DFT results

compound & symmetry & case & functional & mean atomic volume [Å^3/atom] \\
\hline
Hf3NbC3N & Amm2, orthorhombic & - & PBEsol & 12 \\
Sc4As2SbSe & P2/m & - & PET-OMat-S (machine-learned potential) & 22 \\
FeCoPtNi & Pmmm, orthorhombic & (001)-plane biaxial strain: +0.5% & PET-OMat-S (machine-learned potential) & 12 \\
InSH & Pm, monoclinic & uniaxial strain ε = +1% along [001] & r2SCAN+D3(BJ) & 22 \\
ordered Sn0.25Ge0.125Si0.625 & Imm2, orthorhombic & - & r2SCAN+SOC & 24 \\
HgAl2Po4 & I-4, tetragonal & - & PET-MAD-S 1.6+D3(BJ) (machine-learned potential) & 35 \\
Gd2CN2O2 & P-3m1, trigonal & (0001)-plane biaxial strain: -0.75% & PET-OMat-S (machine-learned potential) & 15 \\
FeWP2 & P-6m2, hexagonal & - & r2SCAN & 13 \\
ordered CdS0.8Se0.2 & I4/m, tetragonal & uniaxial strain ε = +2% along [001] & TM & 21 \\
Ti4Mo3 & Cm & at 15 GPa & EAM (force field) & 15 \\
WAs2 & C2/m, monoclinic & (001)-plane biaxial strain: +2.4% & PBEsol & 17 \\
Ta3Pd2 & I4/mmm & -3% biaxial strain in the (100) plane & PBEsol & 16 \\